At the r2SCAN level, S on As's site in zinc-blende GaAs (F-43m) (charge +1) (remark: such values missed their lab check; one k-point can split like atoms by about 0.3 eV) shows an initial-state As 3d BE shift vs. the perfect crystal (avg. of 11 atoms, 4.0 Å from defect center) of 0.28 eV. At the r2SCAN level, the As self-interstitial (As_i) in CuAu-type In0.5Ga0.5As (alternating In and Ga (001) planes (real alloy largely random), charge state +1) (remark: such values missed their lab check; one k-point can split like atoms by about 0.3 eV) shows an initial-state As 3d BE shift vs. the perfect crystal (avg. of 2 atoms, 4.7 Å from defect center) of 0.20 eV.